Within PET-OMat-S (machine-learned potential), Sc₇AlN₈ (space group Cmmm, orthorhombic) is found to have a lowest optical phonon at the zone centre (negative if imaginary) of 165.0 cm⁻¹, a mean lattice thermal conductivity at 300 K of 12.24 W/(m K) and a mean lattice thermal conductivity at 300 K with a single isotope of each element of 12.24 W/(m K).

Pd₇In (space group I4/mmm, tetragonal) (under uniaxial strain of +3% in the [100] direction, other dimensions fixed) was studied in r²SCAN (remark: without LO-TO splitting), where its highest zone-center phonon frequency equals 194 cm⁻¹.